Simulation summary

Crystal & Space group & Theory & Remark & Result \\
\hline
epsilon-Ag2V4O11 & - & r2SCAN meta-GGA & - & lattice thermal conductivity along a at 300 K by the Boltzmann equation in r2SCAN 1.13 W/(m K); lattice thermal conductivity along b at 300 K by the Boltzmann equation in r2SCAN 3.14 W/(m K); lattice thermal conductivity along c at 300 K by the Boltzmann equation in r2SCAN 1.18 W/(m K); free path beyond which half of the heat is carried at 300 K by the Boltzmann equation in r2SCAN 2.4 nm; mean lattice thermal conductivity with one isotope of each element at 300 K by the Boltzmann equation in r2SCAN 1.89 W/(m K); share of the heat-carrying phonons' scattering that is by four-phonon collisions at 300 K by the Boltzmann equation in r2SCAN 13.6 % \\
CaSc9ZrO15(BO3) & P6_3/m, No. 176 & r2SCAN meta-GGA & - & lattice thermal conductivity along a at 300 K by the Boltzmann equation in r2SCAN 2.26 W/(m K); lattice thermal conductivity along b at 300 K by the Boltzmann equation in r2SCAN 2.26 W/(m K); lattice thermal conductivity along c at 300 K by the Boltzmann equation in r2SCAN 3.55 W/(m K); free path beyond which half of the heat is carried at 300 K by the Boltzmann equation in r2SCAN 10.8 nm; mean lattice thermal conductivity with one isotope of each element at 300 K by the Boltzmann equation in r2SCAN 2.71 W/(m K); share of the heat-carrying phonons' scattering that is by four-phonon collisions at 300 K by the Boltzmann equation in r2SCAN 11.5 % \\
hexagonal elpasolite Cs2NaGaF6 & - & r2SCAN meta-GGA & - & lattice thermal conductivity along a at 300 K by the Boltzmann equation in r2SCAN 1.24 W/(m K); lattice thermal conductivity along b at 300 K by the Boltzmann equation in r2SCAN 1.24 W/(m K); lattice thermal conductivity along c at 300 K by the Boltzmann equation in r2SCAN 1.12 W/(m K); free path beyond which half of the heat is carried at 300 K by the Boltzmann equation in r2SCAN 17.6 nm; mean lattice thermal conductivity with one isotope of each element at 300 K by the Boltzmann equation in r2SCAN 1.20 W/(m K); share of the heat-carrying phonons' scattering that is by four-phonon collisions at 300 K by the Boltzmann equation in r2SCAN 12.0 % \\
Mg2HfO4 & C2/m, No. 12 & r2SCAN meta-GGA & - & lattice thermal conductivity along a at 300 K by the Boltzmann equation in r2SCAN 9.51 W/(m K); lattice thermal conductivity along b at 300 K by the Boltzmann equation in r2SCAN 17.31 W/(m K); lattice thermal conductivity along c at 300 K by the Boltzmann equation in r2SCAN 12.34 W/(m K); free path beyond which half of the heat is carried at 300 K by the Boltzmann equation in r2SCAN 108.9 nm; mean lattice thermal conductivity with one isotope of each element at 300 K by the Boltzmann equation in r2SCAN 13.55 W/(m K); share of the heat-carrying phonons' scattering that is by four-phonon collisions at 300 K by the Boltzmann equation in r2SCAN 9.2 % \\
AgZnGaTe3 & Cm, No. 8 & r2SCAN+rVV10 & - & lattice thermal conductivity along a at 300 K by the Boltzmann equation in r2SCAN 2.70 W/(m K); lattice thermal conductivity along b at 300 K by the Boltzmann equation in r2SCAN 3.45 W/(m K); lattice thermal conductivity along c at 300 K by the Boltzmann equation in r2SCAN 2.56 W/(m K); free path beyond which half of the heat is carried at 300 K by the Boltzmann equation in r2SCAN 72.3 nm; mean lattice thermal conductivity with one isotope of each element at 300 K by the Boltzmann equation in r2SCAN 2.97 W/(m K); share of the heat-carrying phonons' scattering that is by four-phonon collisions at 300 K by the Boltzmann equation in r2SCAN 25.0 % \\
Sc2GaS & Cmcm, No. 63 & r2SCAN+rVV10 & without scattering by electrons; metallic, and in good metals electrons carry most of the heat; the lattice part leaves out scattering by electrons, so may be too high & lattice thermal conductivity along a at 300 K by the Boltzmann equation in r2SCAN 13.65 W/(m K); lattice thermal conductivity along b at 300 K by the Boltzmann equation in r2SCAN 8.23 W/(m K); lattice thermal conductivity along c at 300 K by the Boltzmann equation in r2SCAN 15.65 W/(m K); mean lattice thermal conductivity with one isotope of each element at 300 K by the Boltzmann equation in r2SCAN 12.70 W/(m K); lattice thermal conductivity in its best direction at 300 K by the Boltzmann equation in r2SCAN 15.65 W/(m K) \\
BeIn2O4 & Pnma, No. 62 & r2SCAN meta-GGA & - & lattice thermal conductivity along a at 300 K by the Boltzmann equation in r2SCAN 11.93 W/(m K); lattice thermal conductivity along b at 300 K by the Boltzmann equation in r2SCAN 15.82 W/(m K); lattice thermal conductivity along c at 300 K by the Boltzmann equation in r2SCAN 10.43 W/(m K); free path beyond which half of the heat is carried at 300 K by the Boltzmann equation in r2SCAN 110.5 nm; mean lattice thermal conductivity with one isotope of each element at 300 K by the Boltzmann equation in r2SCAN 12.74 W/(m K); share of the heat-carrying phonons' scattering that is by four-phonon collisions at 300 K by the Boltzmann equation in r2SCAN 3.7 % \\
MgBeGe2As4 & I-4, No. 82 & r2SCAN meta-GGA & - & lattice thermal conductivity along a at 300 K by the Boltzmann equation in r2SCAN 22.83 W/(m K); lattice thermal conductivity along b at 300 K by the Boltzmann equation in r2SCAN 22.83 W/(m K); lattice thermal conductivity along c at 300 K by the Boltzmann equation in r2SCAN 21.66 W/(m K); free path beyond which half of the heat is carried at 300 K by the Boltzmann equation in r2SCAN 341.1 nm; mean lattice thermal conductivity with one isotope of each element at 300 K by the Boltzmann equation in r2SCAN 22.97 W/(m K); share of the heat-carrying phonons' scattering that is by four-phonon collisions at 300 K by the Boltzmann equation in r2SCAN 8.1 % \\